Simulation summary

When Mg<sub>9</sub>AlPd<sub>4</sub>Cu<sub>2</sub> in P1, #1 (large pair separation) is calculated with hybrid DFT (HSE06) (remark: doubtful: it includes the strain energy of another functional's geometry), the interaction energy of the pair (negative for attraction) is 0.116 eV.